When In2Ga3P4As (Cm) (+1% uniaxial strain along [100]) is calculated with MS-PBEl, the computed band gap is 1.06 eV.

We ran r²SCAN on Fe14CoCd (Cmmm) and found that its computed band gap is 0.00 eV.

We ran r2SCAN+D3(BJ) on C2N4O4S3 (C2/c) (at 1.5 GPa) (remark: without LO-TO splitting) and found that its highest zone-center phonon frequency is 1563 cm⁻¹.

We ran MACE-MPA-0 (machine-learned potential) on Co4PtFe4 (I4/mmm) and found that its bulk modulus is 169 GPa.

We ran r²SCAN on PbZrN2 (R-3m, #166) and found that its hole mass (harmonic mean over directions) is 0.330 m_e, its shear modulus (Hill average) is 97.68 GPa, its Young's modulus (Hill average) is 243.1 GPa, its elastic constant C11 is 313.0 GPa and its elastic constant C12 is 84.81 GPa.

When MgBe3Se4 (P-43m, #215) (biaxially strained by -3% in the (001) plane) is calculated with TASK, the computed band gap is 3.88 eV.

We ran rVV10 on carbon dioxide-III and found that its lowest optical phonon at the zone centre (negative if imaginary) is 56.43 cm⁻¹.

When AlB4N5 (I-4) (-1.5% uniaxial strain along [001]) is calculated with HSE, the computed band gap is 5.29 eV.

When Hf8Si (I4/mmm, #139) is calculated with HSE, the density of states within about 0.2 eV of the Fermi level is 0.720 states/eV per atom.

When Ta3MoN2 (P3m1) (+3% biaxial strain in the (0001) plane) is calculated with GGA-PBEsol, the density of states within about 0.2 eV of the Fermi level is 0.493 states/eV per atom, the energy relative to the unstrained cell is 25.56 meV/atom and the mean in-plane stress, positive in tension is 10.87 GPa.

We ran r²SCAN on Ag2Cu4Pt (Imm2) (+1.2% uniaxial strain along [100]) and found that its computed band gap is 0.00 eV.

We ran optPBE-vdW on ScMn3S4 (R-3m, #166) and found that its computed band gap is 0.00 eV.

When Co2WAl3 (P-4m2, #115) is calculated with GGA-PBEsol, the lowest optical phonon at the zone centre (negative if imaginary) is 152.5 cm⁻¹.

When SrHfSe3 (Cmcm) is calculated with MACE-MPA-0 (machine-learned potential), the volume is 27.2 Å³ per atom.

When C8H12S4 (P-1) (at 1 GPa) is calculated with HSE06+D3 (remark: doubtful), the mean electron effective mass is 1.86 electron masses.

We ran BEEF-vdW on Fe4CoGa5 (P4/mmm, #123) (biaxially strained by -2% in the (001) plane) and found that its net magnetic moment is 0.23 μB per atom.

We ran SevenNet-l3i5 (machine-learned potential) on Ca3MnN3 (Cmcm) (remark: not the ground state) and found that its volume is 15.5 Å³ per atom.

When magnesium metasilicate post-perovskite (Cmcm, #63) is calculated with SevenNet-l3i5 (machine-learned potential), the formation energy is -2.55 eV per atom. As measured, Mg2Si2O6 (enstatite, Pbca) has a formation enthalpy of -3089.4 kJ/mol (298 K).

We ran HSE on PtPd3 (Cmmm, #65) and found that its bulk modulus is 202 GPa.

When MoIr2Co (Amm2, #38) is calculated with r²SCAN, the density of states within about 0.2 eV of the Fermi level is 0.532 states/eV per atom, the spin polarisation near the Fermi level is 20.44 %, the shear modulus (Hill average) is 164.6 GPa, the Young's modulus (Hill average) is 419.3 GPa, the largest spin moment on one atom is 1.569 μB and the Poisson's ratio (Hill average) is 0.274.

We ran r²SCAN on InHf5N4 (C2/m) and found that its mean distance from the In site to its 6 nearest neighbours is 2.281 Å.

When K4LiCuAsP (Cm, #8) is calculated with PET-OMAD-S (machine-learned potential) (remark: without LO-TO splitting), the highest zone-center phonon frequency is 480 cm⁻¹.

When ZnAl4As4Te (R3m, #160) is calculated with GGA-PBEsol (remark: doubtful), the mean electronic relative permittivity is 9.659 and the long-wavelength refractive index (mean over directions) is 3.108.

We ran rVV10 on Re4S2Te3Se3 (Pm) and found that its density of states within about 0.4 eV of the Fermi level is 0.355 states/eV per atom, its shear modulus (Hill average) is 27.77 GPa, its Young's modulus (Hill average) is 70.36 GPa and its Poisson's ratio (Hill average) is 0.267.